DFT results

| compound | theory | remark | harmonic (Allen-Feldman) thermal conductivity at 100 K [W/mK] | harmonic (Allen-Feldman) thermal conductivity at 150 K [W/mK] | harmonic (Allen-Feldman) thermal conductivity at 200 K [W/mK] | harmonic (Allen-Feldman) thermal conductivity at 250 K [W/mK] | harmonic (Allen-Feldman) thermal conductivity at 400 K [W/mK] | harmonic (Allen-Feldman) thermal conductivity at 500 K [W/mK] |
|---|---|---|---|---|---|---|---|---|
| amorphous In₈As₁₆Te₇₆ | r²SCAN+rVV10 | a learned potential made the glass; this method failed its lab check; its conductivities tend to be low | 0.121 | 0.125 | 0.126 | 0.127 | 0.128 | 0.128 |